Computed values

The (001) surface of CaLa4N4 (I4/m) (7.9 Å film) was studied in AM05, where its work function equals 1.0 eV.
A sheet of Hf3ZrSeTe7 (Cm) (1 layer) was studied in r2SCAN+rVV10, where its work function equals 4.8 eV.
A (100)-oriented film of Cr4Ru intermetallic (approximately 10 Å thick, {210} in cubic notation) was studied in PBEsol, where its work function equals 4.4 eV.
A (110)-oriented surface of RuPtNi3Al5 intermetallic (P4mm, #99) (4.2 Å thick film) was studied in HSE06, where its work function equals 4.8 eV.
Within BLYP, a (101)-oriented surface of RhAuIn4 intermetallic (P4/mmm, #123) (7.4 Å thick film) is found to have a work function of 3.6 eV.
The (110) surface of HfZr2Zn3 (P4/mmm) (9.3 Å film) was studied in r²SCAN, where its work function equals 4.2 eV.
Within PBEsol, the (101) Ba2CaCu2ZnO6 surface (P4/mmm, #123) (3.7 Å thick film) is found to have a work function of 3.9 eV.
A (110)-oriented surface of BaSrMgIn intermetallic (F-43m, #216) (5.8 Å thick film) was studied in r²SCAN, where its work function equals 2.6 eV.
Within r²SCAN, a (100)-oriented surface of TaNb8 intermetallic (I4/mmm, #139) (19.6 Å thick film) is found to have a work function of 3.6 eV.
A (10-10)-oriented surface of TaNiGa intermetallic (P-62m, #189) (5.4 Å thick film) was studied in r2SCAN+rVV10, where its work function equals 4.3 eV.
the (100) CrB-type MnB surface (4.4 Å thick film) was studied in PBEsol, where its work function equals 4.6 eV.
Within PBEsol, a (001)-oriented surface of Ir2Ni intermetallic (Pnma, #62) (11.8 Å thick film) is found to have a work function of 5.2 eV.
Within HSE06, a (10-10)-oriented surface of MgY2Rh3 intermetallic (P-3m1, #164) (4.0 Å thick film) is found to have a work function of 3.0 eV.
Within HSE06, a (110)-oriented surface of Sc3CuO (scandium copper oxide) (Cmcm, #63) (6.3 Å thick film) is found to have a work function of 3.0 eV.
A (010)-oriented surface of LaPd2Sn2 intermetallic (C2/m, #12) (6.8 Å thick film) was studied in HSE06, where its work function equals 4.0 eV.
Within MGGAC, a (100) film of NiAu5 (about 13 Å thick ({100} on the underlying tetragonal axes), with Zn for the outermost Au) is found to have a work function of 4.2 eV.